Calculated properties

| Crystal | Space group | Case | Method | Remark | Result | lab value |
|---|---|---|---|---|---|---|
| orthorhombic strontium hafnium oxide (SrHfO₃) | Cmcm, orthorhombic | - | SOGGA11 | - | atomic volume 22 Å3/atom | - |
| rhombohedral MnFe₄ | R3̄m, rhombohedral | (0001) facet, 12.1 Å thick | HSE06 | doubtful | workfunction 3.7 eV | - |
| Hf2V3Pt | R-3m | Zn substituting for Pt, 1 in 4 | HSE06 | - | average DOS within approximately ±0.4 eV of the Fermi level 0.606 states/eV per atom | - |
| Ti2Ru4PtAl3 | R3m | (11-20) surface, 6.4 Å film | vdW-DF2 | doubtful: it includes the strain energy of another functional's geometry | surface energy per unit area 1.8 J/m² | - |
| triclinic Sn₅PbO₈ | P1̄, triclinic | - | rev-vdW-DF2 | - | ΔE_f -1.4 eV/atom | - |
| LaBiO2Te | I4mm | (100) surface, 8.1 Å film | r2SCAN | - | electron affinity χ 2.2 eV | - |
| monoclinic Al₃B₅N₅P₃ | Cm, monoclinic | - | HSE06+D3(BJ) | - | computed E_g 1.6 eV | - |
| hexagonal Zr₂CoGa₃ | P6₃/mmc, hexagonal | (101̄0) facet, 13.5 Å thick | HSE06 | - | computed E_g 0.0 eV | - |
| BeHg2Te3 | P3m1 | Ag substituting for Hg (site 2 of 4), 6.25% Ag | r2SCAN+D3(BJ)-ATM | doubtful: the moment doesn't fit the electron count, so bands are partly filled on this k-mesh | M_tot per cell 0.555 μB; maximum site-projected spin moment 0.056 μB | - |
| Sr2IrCu3Ga4 | P-4m2 | neutral Cu vacancy (4-fold site), 30-atom cell | LDA | - | average DOS within approximately ±0.4 eV of the Fermi level 0.500 states/eV per atom | - |
| hexagonal FeAl₆Ge₂ | P6̄2m, hexagonal | (101̄0) facet, 17.5 Å thick | PBEsol | - | workfunction 4.0 eV | - |
| CsRb4I5 | R-3m | (11-20) surface, 5.2 Å film | SG4 | - | electron affinity χ 1.5 eV | - |
| SnGe4S2Te3 | R3m | (11-20) surface, 4.1 Å film | HSE06 | - | computed direct band gap 1.500 eV | - |
| orthorhombic In₃NAsSb | Imm2, orthorhombic | - | vdW-DF2 | - | average DOS within approximately ±0.4 eV of the Fermi level 0.231 states/eV per atom | - |
| ZnSiO3 | Pnc2 | (010) surface, 3.6 Å film | r2SCAN | - | computed E_g 2.9 eV | - |
| trigonal NaLi₂AcP₂ | P3̄m1, trigonal | Sr_Ac defect, with 11.1% strontium | HSE06 | doubtful: differences from other cells or methods may come from unequal k-meshes, smearings or other settings | computed widest band gap in the vicinity of the Fermi level 1.480 eV | - |
| Hf2ZrPd9 | P4/mmm | neutral H interstitial, 24-atom cell, from the pure elements | optB88-vdW | doubtful: it includes the strain energy of another functional's geometry | E_form 0.8 eV | - |
| orthorhombic indium gallium zinc oxide (InGaZnO₄) | Cmcm, orthorhombic | Pb_Ga defect, 1 out of 4 | HSE06 | - | computed HOMO-LUMO gap 0.000 eV | - |
| monoclinic NbTeSe | Cm, monoclinic | - | r2SCAN+D3(BJ)-ATM | - | atomic volume 25 Å3/atom | - |
| cubic MgYPdAu | F4̄3m, cubic | (110) facet, 11.9 Å thick | HSE06 | - | computed E_g 0.0 eV | - |
| tetragonal GdPtSi | I4₁md, tetragonal | - | PBEsol+SOC | - | average DOS within approximately ±0.2 eV of the Fermi level 0.643 states/eV per atom; maximum site-projected spin moment 6.754 μB; largest orbital moment magnitude on any atom 0.049 μB | - |
| IrRh8 | I4/mmm | - | HSE06 | doubtful: it includes the strain energy of another functional's geometry | ΔE_f 0.0 eV/atom | - |
| orthorhombic NbWSSe₃ | Pmn2₁, orthorhombic | nanosheet, 2L | r2SCAN+D3(BJ) | - | cleaving energy 0.5 J/m² | - |
| tetragonal aluminium telluride (Al₂Te₃) | I4₁md, tetragonal | V_Te⁰ defect (3-fold site), 40-atom supercell | SCAN0 | - | computed widest band gap in the vicinity of the Fermi level 2.424 eV; computed HOMO-LUMO gap 2.424 eV | undoped Al2Te3 (phase not stated): band gap = 2.4 eV |
| trigonal InGeO₃ | P3̄1m, trigonal | (101̄0) facet, 4.6 Å thick | HSE06 | - | electron affinity χ 3.7 eV | - |
| In2Te3 | R-3c | (0001) surface, 10.0 Å film | HSE06 | - | computed E_g 0.7 eV | bulk In2Te3 (F-43m): band gap = 1.0 eV (298 K) |
| CuZn3InS5 | P1 | Si substituting for In (site 1 of 2), 1 in 4 | HSE06 | - | computed widest band gap in the vicinity of the Fermi level 1.367 eV; computed HOMO-LUMO gap 0.558 eV; M_tot per cell 1 μB; maximum site-projected spin moment 0.239 μB | - |
| rhombohedral Ca₃ZnO | R3̄m, rhombohedral | N_O defect, 1 out of 7 | r2SCAN | - | a-axis length 6.806 angstrom; unit-cell edge length c 8.336 angstrom; average nearest-neighbor distance at the 6-coordinate dopant site 2.373 angstrom; change in cell volume per atom 0.606 % | - |
| tetragonal La₂Y₂Sb₃Bi | I4/mmm, tetragonal | - | PBEsol | doubtful: the average over energy may be far from the value at the Fermi level itself, and can even change the other way | average DOS within approximately ±0.4 eV of the Fermi level 0.193 states/eV per atom | - |
| La2Ir2Pt2P3 | I-4m2 | neutral P vacancy (4-fold site), 36-atom cell | PBEsol | doubtful: it relaxed to a cell whose proportions differ from the given one's by over 8% | average DOS within approximately ±0.4 eV of the Fermi level 0.384 states/eV per atom | - |
| orthorhombic Pd₄Au₅ | Immm, orthorhombic | - | PET-OMat-S (machine-learned potential) | - | atomic volume 17 Å3/atom | - |
| trirutile zinc tantalate | - | - | PBEsol | - | computed direct band gap 2.856 eV | ZnTa2O6 (Pbcn): band gap = 4.36 eV |